Formula; Symmetry; Theory; net magnetization [μ_B/atom]
NiBa4I3; P2/c; r²SCAN+rVV10; 0.0
Co3W; I4/mmm; r²SCAN; 0.5
Ru2ZnBa6O12; C2/m; r²SCAN; 0.0
NpCdCsI6; C2; r²SCAN+U; 0.4
EuSe2O5; P-1; r²SCAN; 0.0
Cu3Pd12V; P4/mmm; r²SCAN; 0.0
TlCoSbCl6; P312; r²SCAN+U+rVV10; 0.3
AlCoSc; P-62m; r²SCAN; 0.0
TiI2Cl; Cmcm; r²SCAN+U+rVV10; 0.0
RuCo3Sr2Ge4; P-4m2; r²SCAN; 0.0
C8H16Cl2CuHg2N8; P-1; r²SCAN+rVV10; 0.0
Sn6Ir7Ti4; Im-3m; r²SCAN; 0.1
Np2TlK2O7; P-1; r²SCAN+U; 0.0
Np3ScLi4S8; R-3m; r²SCAN; 0.8
CoFeHfSc; P4mm; r²SCAN; 0.0
CuSO4; P21/m; r²SCAN+U+rVV10; 0.0
PuInTl2S4; P2/m; r²SCAN+rVV10; 0.0
Fr2TiF5; Pmmm; r²SCAN+U; 0.0
Ta2FeO6; P4_2/mnm; r²SCAN+U; 0.0
CoFe7; C2/m; r²SCAN; 2.5
Ir2Sr3Ba; C2/m; r²SCAN+rVV10; 0.0
PuTl2RbCl6; P2_1/c; r²SCAN+U; 0.5
Cr2K3Br9; P6_3/m; r²SCAN+U+rVV10; 0.0
Ir6V7; R-3m; r²SCAN; 0.0